Calculated properties

Formula  Case  Method  Remark  Result
elementary step CH3CH2I* ⟶ CH2CH2I* + H* on an Ir(111) surface precovered with hexafluoroacetylacetonate at 1.9 nm⁻²  1.61 nm² cell, hfac: hexafluoroacetylacetonate  harmonic transition-state theory on RPBE//rev-vdW-DF2  any barrier to entering the layer is left out  log10 of the reactive sticking coefficient at 300 °C, neglecting site blocking by the layer -15.1
CH3CH2I* dissociation to CH3CHI* + H* on Cl/Ru(0001) with 5.9 Cl atoms/nm²  A = 1.02 nm²  harmonic transition-state theory on optB88-vdW//rev-vdW-DF2  the same calculation in rev-vdW-DF2 missed its lab check on clean surfaces' barriers; the barrier may be too high, as the path starts above the reactants' lowest state; any barrier to entering the layer is left out  log10 of the reactive sticking coefficient at 300 °C, neglecting site blocking by the layer -1.8
reaction Rh(acac)(cod)* → Rh(cyclo[CH2CH2CHCHCH2CHCHCH])(acac)* + H* on Rh(111) precovered with 23.5 B per nm²  1.57 nm² cell, acac: acetylacetonate, cod: 1,5-cyclooctadiene  harmonic transition-state theory on rev-vdW-DF2  this method missed its lab check on clean surfaces' barriers; the layer has a lower arrangement that the search missed; the surface itself rearranges; the search may have missed a lower arrangement of the layer; may be too fast, as any rise to the separated fragments isn't counted  log10 of the reactive sticking probability at 300 °C 0.0
the reaction Mo(CH2CHCH2)Cp(CO)2* → Mo(CH2CHCH2)(CO)2* + (Cp)* on Mo(321) precovered with 1.8 (Cp) per nm²  1.67 nm² cell  harmonic transition-state theory on RPBE//rev-vdW-DF2  the barrier may be far too high, as the path may not begin at the reactant's lowest pose; a lower path, on which other bonds change too, may exist; only an estimate, as no saddle converged; may be too fast, as any rise to the separated fragments isn't counted  log10 of the reactive sticking coefficient at 300 °C, neglecting site blocking by the layer -36.2